Computed values

Task: estimate the BLYP result for PtAgBi₂ (P3̄m1, #164).
Answer: electronic density of states near the Fermi level (within about 0.2 eV) 0.364 states/eV per atom and average electron speed at the Fermi level 7.390 10⁵ m/s

Q: What does hybrid DFT (HSE06) give for the (11-20) surface of Au2SnBi (P-6m2) (8.9 Å film)?
A: The electronic density of states near the Fermi level (within about 0.2 eV) is 0.335 states/eV per atom.